Computed values

## orthorhombic Hf3MgN in Cmcm, No. 63
r²SCAN results
surface energy of the most stable facet and termination in the N-rich limit: 1.19 J m⁻²
WF of the most easily formed facet in its most stable termination at the nitrogen-rich chemical potential limit: 3.33 eV